monoclinic HfO2 (P21/c), Y on Hf's site next to interstitial H, charge +1, spin 1/2, about C1 symmetry, nucleus: O with 3 Hf at 2.06 to 2.16 Å, 2.64 Å from the atom with the most spin by DD-PBE0 on HSE06 geometries => ¹⁷O isotropic hyperfine coupling constant -14.0 MHz, anisotropic ¹⁷O hyperfine coupling constant b (A∥ = a + 2b) -15.4 MHz, ¹⁷O nuclear quadrupole coupling e²Qq/h -1.43 MHz, N↑ − N↓ in the atom's Voronoi cell 0.091 electrons